Simulation summary

At the DFT-LDA level, ScInSe2 [P63/mmc] (under biaxial strain of +1% in the (0001) plane) (remark: doubtful: the gap is so narrow that the bands may be crossed or inverted) shows a calculated band gap of 0.12 eV.
At the HSE06 hybrid DFT level, SrHSI [P63mc] shows a calculated band gap of 4.99 eV.